Simulation summary

Crystal & Method & Remark & Segregation energy from the same defect in bulk NiSi (negative if bound) [eV] \\
\hline
diffusion of the pair of substitutional As and a vacancy on Si sites along the (011) twin boundary in MnP-type NiSi & PBEsol & not checked against measurements & -0.26 \\